DFT-PBEsol predicts that the band of the bend of OH bonded to Hf and In (the lower in wavenumber of 2 such; one mode per cell) at the reacting site after the step O-H* + InMe3 → O-InMe2* + CH4 on hydroxylated m-HfO2(-111) surface (OH coverage: 2.3 nm⁻² terminal, 2.3 nm⁻² bridging) (lateral cell size 1.3 nm²) (remark: not checked against measurements; another conformer than in r2SCAN+rVV10; noisy force constants; the product may have lower forms; rough, from few k-points) has a per-cell infrared absorption intensity summed over x and y in the surface plane of 83 km/mol.
HSE06 on r2SCAN geometries gives an O atom (bonded to 1 In and 2 Ga; 2.92 Å from the defect) at an O vacancy holding one H (charge +1; as H on metal; the missing O was bonded to 2 Ga; nearest metals Ga at 1.8 Å, Ga at 2.0 Å, Ga at 2.7 Å, In at 3.3 Å and In at 3.6 Å) in amorphous indium gallium oxide with an atomic In:Ga ratio of 1:2 (remark: such values missed their lab check; a learned potential made the glass) a ¹⁷O quadrupolar coupling constant C_Q of 4.90 MHz.
r2SCAN+rVV10 gives a Cl atom (bonded to N of the surface) of reacted ClF3 (split into Cl (on N) and 3 × F (on Si)) on bare (0001)-oriented β-Si3N4 surface (surface concentration Γ = 0.67 nm⁻²) (remark: the surface is metastable, as it has a lower form; other products may be lower) a Cl–N bond length to the surface of 1.74 Å and a Δz above the uppermost heavy atom of the adsorbate-free surface of 0.9 Å.
HSE06 on r2SCAN+rVV10 geometries predicts that monolayer PbSnSeTe in the SnS structure (Sn, Te above, Pb, Se below) (geometry optimization started from a polar phase) (remark: not checked against measurements) has a VBM vs. top-side vacuum level at fractional position 0.83 along Γ–X, counted from Γ of -4.430 eV and a conduction band minimum relative to the vacuum above (at 0.11 of the way from X to S) of -3.409 eV.
DD-PBE0 on HSE06 geometries predicts that nitrogen replacing oxygen paired with an indium monovacancy (N_O–V_In) in bixbyite indium oxide (Ia-3) (charge +1, spin 1/2, on the In site with 6 O at a mean 2.19 Å, about C1 symmetry, nucleus: In with 6 O at 2.12 to 2.30 Å, 3.04 Å from the atom with the most spin) (remark: this charge is never the stable one) has a quadrupolar coupling constant CQ of ¹¹⁵In of 189 MHz and a Voronoi atomic spin population ρ of 0.008 electrons.
r2SCAN+rVV10 gives a 5-atom Nb cluster on graphene (lowest form found, unreacted with the surface) (remark: this method missed its lab check) an energy released per atom when isolated adatoms aggregate into the cluster (positive if exothermic) of 2.74 eV, an energy required to detach a single atom from the cluster onto the bare surface as an isolated adatom of 3.92 eV, a formation energy per metal atom (reference: bulk metal) of 2.72 eV, a binding energy per atom relative to free atoms (positive = bound) of 4.04 eV and a splitting energy into 3-atom + 2-atom adsorbed clusters of 4.69 eV.
DFT-r2SCAN predicts that an O atom (bonded to 1 Ga and 3 Zn; 3.02 Å from the defect) at an O vacancy holding one H (charge -1; as H on metal; the missing O was bonded to 2 Ga and 2 Zn; nearest metals Ga at 1.8 Å, Zn at 2.2 Å, Ga at 2.4 Å, Zn at 3.3 Å and Ga at 3.6 Å) in amorphous In-Ga-Zn oxide (In:Ga:Zn = 1:3:2) (remark: such values missed their lab check; a learned potential made the glass; metals trap two of the electrons, and in HSE06 such forms are almost never as stable as charge +1) has a ¹⁷O quadrupolar coupling constant C_Q of 2.48 MHz and a quadrupolar asymmetry of 0.74.
DFT-r2SCAN predicts that C on B's site next to a vacancy of N in h-BN (P63/mmc) (at the measured lattice, charge +1, Cs symmetry, atom: the defect's C, with 2 N as neighbours) has a largest principal self-force constant with all other atoms frozen of 62.9 eV/Å², an on-site force constant along the intermediate principal axis (all other atoms fixed) of 32.4 eV/Å² and a self-force constant along the softest principal axis with the rest of the lattice frozen of 4.74 eV/Å².
DD-RSH-CAM gives lithium replacing yttrium (Li_Y) in rhombohedral yttrium oxyfluoride (remark: this charge state isn't settled) a nearest-neighbor Li-F distance (charge state +4) of 1.93 Å, a lithium displacement from the lattice site in the +4 charge state of 1.19 Å, a nearest-neighbor Li-F distance (charge state +3) of 1.93 Å, a lithium displacement from the lattice site in the +3 charge state of 1.18 Å, a nearest-neighbor Li-F distance (charge state +2) of 2.01 Å and a lithium displacement from the lattice site in the +2 charge state of 0.96 Å.
harmonic transition-state theory on optB88-vdW//rev-vdW-DF2 gives the surface reaction CH3OH(ads) → CH2OH(ads) + H(ads) on Ir(111) precovered with 1.9 ethylcyclopentadienyl groups per nm² (simulation cell of 1.61 nm² in the surface plane) (remark: the same calculation in rev-vdW-DF2 missed its lab check on clean surfaces' barriers; any barrier to entering the layer is left out) a log10 of the reactive sticking probability at 300 °C, assuming no blocking by the layer of -4.2.
r2SCAN ΔSCF gives a beryllium interstitial defect (Be_i) in GaN (gallium nitride) (charge +2, atom: N with 1 Be at 1.68 Å and 4 Ga at 2.03 to 2.10 Å, 1.7 Å from the defect) (remark: such values missed their lab check) a change in nitrogen 1s binding energy from its perfect-crystal value of 1.39 eV, a N 1s initial-state CLS vs. defect-free bulk of 1.44 eV and a final-state term of the N 1s CLS (referenced to the defect-free bulk) of -0.05 eV.
optB88-vdW//rev-vdW-DF2 predicts that the reaction HfCp2Cl2* → Hf(cyclo[CCHCHCHCH])CpCl2* + H* on Hf/N-terminated HfN(100) (remark: this method puts whole depositions too far uphill) has an energy change of the surface reaction, each species adsorbed on its own of -1.86 eV.
DFT-HSE06 gives a near-interface Si dangling bond backed by three Si, SiO2 on Si(001) (0.7 Å into the Si from interface 2, total charge 0, reaction: Si• + H2 → Si-H + H) (remark: one path at one site in one model; an end point may not be fully relaxed; this method missed its lab check) a ΔE(∞), reactants and products each at infinite separation of 1.12 eV.
PBEsol at r2SCAN's lattice gives La on Zr's site next to Si on Hf's site in HfZrO4 (Pc) (polar orthorhombic phase, Hf and Zr in alternate (001) planes, charge -1, C1 symmetry, local vibrational mode: the 3rd highest of 3) (remark: its lab check passed, but had no case like this; may lie within the host's longitudinal optical band) a ν_harm of 776 cm⁻¹.
r2SCAN+rVV10 predicts that the band of the W-F stretch of F bonded to W (one mode per cell) at the reacting site before the step WF5* → WF4* + F* (earlier: WF6 dissociates at its bond to F) on clean Mo(110) surface (lateral cell size 1.1 nm²) (remark: such values missed their lab check in r2SCAN+rVV10) has a ν̃_harm of 620 cm⁻¹.
r2SCAN+rVV10 gives 2H-MoSe2 (P63/mmc) with S on 1% of the Se sites (3.2×10²⁰ cm⁻³) (bulk layered crystal, periodic array of neutral dopants, at the undoped r2SCAN+rVV10 lattice) (remark: not checked against measurements) a ⟨Δa/a⟩ expected on full cell relaxation of -0.037 %, a c-axis lattice strain upon cell relaxation of -0.025 %, an eigenstrain perpendicular to the c axis of -0.043 %, a dopant lattice expansion coefficient β = (Δa/a)/N of -1.15 Å3 and a calculated lattice-strain contribution to the doping-induced band gap change of -0.001 eV.
DFT-r2SCAN predicts that a gallium-on-arsenic antisite paired with an arsenic monovacancy (Ga_As–V_As) in GaAs (gallium arsenide) (M_tot = 1 μ_B at q = 0, M_tot = 0 μ_B at q = -1, metastable state at q = -1) (remark: this method missed its lab check) has a (1−/0) charge transition level above the VBM of 0.39 eV and a (1−/0) charge transition level below the CBM of 0.57 eV.
HSE06 on r2SCAN geometries predicts that cleavage fracture on (001) planes in TiO2 (titanium dioxide) (P42/mnm) (rutile type, stepped fracture surface in a 4.60 by 9.19 Å cell) (remark: not checked against measurements; may depend on the slab's thickness) has a relaxed W_sep (two-surface total, lowest-energy r2SCAN geometry found) of 2.74 J m-2.
a mean-field microkinetic model on rev-vdW-DF2 (worse than guessing on published processes) gives thermal ALD of CoSi2 on Co/Si-terminated CoSi2(110) from Co(EtCp)2, then SiHCl3, then H2 (doses: 10 Pa for 2 s then 100 Pa for 10 s then 100 Pa for 10 s, with 5 s purges) (remark: this model missed its lab check; growth from the precursor alone may be false; the model has no sink for the precursor's carbon, so any that stays limits growth; some by-products' volatility is assumed; no growth of CoSi2; that may be false, as this functional puts deposition too far uphill) a net Co growth per cycle at 100 °C of 0.00 atoms/nm², a net Si growth per cycle at 100 °C of 0.00 atoms/nm², a net Co growth per cycle at 200 °C of 0.0074 atoms/nm² and a net Si growth per cycle at 200 °C of 0.0074 atoms/nm².
harmonic transition-state theory on optB88-vdW//rev-vdW-DF2 predicts that the reaction H2* → 2 H* on Ru(0001) precovered with 5.9 CO per nm² (1.02 nm² cell) (remark: the same calculation in rev-vdW-DF2 missed its lab check on clean surfaces' barriers) has a log10 kb (s⁻¹ per site, unit coverages) at 300 °C of 7.9 and a log10 of the reactive sticking probability at 300 °C, assuming no blocking by the layer of 0.0.
rev-vdW-DF2 gives the band of the antisymmetric N-H stretch of NH2 bonded to Si (2 modes per cell) at the reacting site before the step N-H* + Hf(NEtMe)4 → N-Hf(NEtMe)3* + HNEtMe on Si(100)-(2×1):H,NH2 (one of each per dimer, NH2 at the same end of every dimer in a row) (lateral cell size 1.2 nm²) an average bond length for the stretching mode of 1.023 Å.
HSE06 on r2SCAN geometries predicts that an O atom (bonded to 2 In and 1 Ga; 1.63 Å from the defect) at interstitial H (charge +1; as a hydroxyl; nearest metals In at 2.5 Å, In at 2.6 Å, Ga at 2.6 Å, Zn at 2.7 Å and In at 2.7 Å) in amorphous 2:1:3 indium-gallium-zinc oxide (remark: such values missed their lab check; a learned potential made the glass) has a ¹⁷O quadrupolar coupling constant C_Q of -4.55 MHz.
TASK on r2SCAN+rVV10 geometries gives substitutionally doped 2H-MoS2 (P63/mmc, Se on S, site fraction 6.25%, N_Se = 2.3×10²¹ cm⁻³) (layered crystal in bulk form, neutral dopant superlattice, r2SCAN+rVV10 cell parameters of the undoped host, SOC excluded) (remark: not checked against measurements) a VBM shift upon doping, with host-core alignment of 0.006 eV, a band-unfolding weight of the VBM state of 100 %, a proportion of the VBM wavefunction residing on Se of 1.4 %, a ΔE_CBM (doped minus undoped, host cores aligned) of -0.021 eV, a CBM spectral weight of 99 % and a CBM weight on Se of 3.5 %.
harmonic transition-state theory on optB88-vdW//rev-vdW-DF2 predicts that the reaction AlH2* → AlH* + H* on Al-terminated NiAl(100) (remark: the same calculation in rev-vdW-DF2 missed its lab check on barriers) has a 200 °C forward rate constant, log10(k/s⁻¹) of 9.7, a 300 °C forward rate constant, log10(k/s⁻¹) of 10.2, a 400 °C forward rate constant, log10(k/s⁻¹) of 10.6 and a log10 kb (s⁻¹ per site, unit coverages) at 300 °C of 7.2.